Computed values

Ba2AlBiAs (P21/m) by r²SCAN+rVV10 (remark: metallic, and in good metals electrons carry most of the heat) -> ratio of bulk to shear moduli (K/G) 1.94, longitudinal sound velocity 2.85 km/s, shear-wave speed cs 1.58 km/s, average sound speed v_avg 1.76 km/s, θD 158 K, minimum lattice thermal conductivity κ_min 0.31 W m-1 K-1
C7H3NO4Zn (Pna21) by r²SCAN+rVV10 -> average atomic basin volume of zinc from Bader analysis 9.9 Å³, average atomic basin volume of carbon from Bader analysis 8.6 Å³, average atomic basin volume of oxygen from Bader analysis 15.5 Å³, average atomic basin volume of nitrogen from Bader analysis 13.4 Å³, average atomic basin volume of hydrogen from Bader analysis 6.0 Å³
KFrH4 (P1) by r²SCAN shifted to the HSE06 gap -> direct optical absorption onset E_onset at 1 μm⁻¹ 3.86 eV, calculated offset of the absorption onset above the band gap 0.08 eV, direct optical absorption onset E_onset at 10 μm⁻¹ 4.02 eV, coefficient of direct absorption for 589 nm light 0.00 per μm, photovoltaic efficiency limit of a 0.5 μm film from direct optical transitions 0.1 %
SnCr2Li2O6 (Cmce) by r²SCAN+U -> formation energy from the elements -2.18 eV per atom
K2CoWO10P2 (P41212) by r²SCAN+U -> incompressibility 77 GPa
ZnMg8N6 (P63/mcm) by HSE06 -> calculated E_gap 2.18 eV
WTaTe4 (Cm) by r²SCAN+rVV10 -> number of electrons in occupied 5p states per Te atom 4.1, normalized first moment of the occupied Te 5p projected density of states about EF -3.10 eV
MgIn9Bi2 (P4/mmm) by r²SCAN -> number of electrons in occupied 5s states per In atom 1.4, normalized first moment of the occupied In 5s projected density of states about EF -4.65 eV, number of electrons in occupied 5p states per In atom 1.8, normalized first moment of the occupied In 5p projected density of states about EF -3.48 eV, number of electrons in occupied 6s states per Bi atom 1.8, normalized first moment of the occupied Bi 6s projected density of states about EF -10.65 eV
Au2PrSi2 (I4/mmm) by r²SCAN -> DOS at the Fermi level (SOC included) 0.24 per eV per atom
Al3Rh2RuSc3 (P-62m) by r²SCAN -> elastic tensor component C11 172 GPa, elastic tensor component C12 133 GPa, elastic tensor component C13 117 GPa, elastic tensor component C33 120 GPa, elastic tensor component C44 61.7 GPa
WTi2O6 (C2/m) by r²SCAN+U -> on-site magnetic moment m_Ti 0.10 μB, on-site magnetic moment m_W 0.94 μB
Ir2MnNb (P4/mmm) by r²SCAN -> formation energy from the elements -0.53 eV per atom
Th3NaRb3S8 (R-3m) by HSE06 -> calculated E_gap 3.10 eV
InY3N2 (P63/mmc) by r²SCAN -> indium electric field gradient (Vzz) -32.0 ×10²¹ V/m², indium electric field gradient (EFG) asymmetry parameter 0.00, modulus of the indium nuclear quadrupole coupling e²Qq/h 597 MHz, frequency of the uppermost In NQR line 99.5 MHz, nitrogen electric field gradient (Vzz) 0.31 ×10²¹ V/m², nitrogen electric field gradient (EFG) asymmetry parameter 0.00
InGaSe3 (C2/m) by r²SCAN+rVV10 -> average atomic basin volume of indium from Bader analysis 19.2 Å³, average atomic basin volume of gallium from Bader analysis 15.0 Å³, average atomic basin volume of selenium from Bader analysis 32.6 Å³
Al12InMg16 (I-43m) by r²SCAN -> distance between nearest aluminum atoms 2.72 angstrom, distance between the nearest magnesium and aluminum atoms 2.88 angstrom, distance between nearest magnesium atoms 3.04 angstrom, distance between the nearest magnesium and indium atoms 3.11 angstrom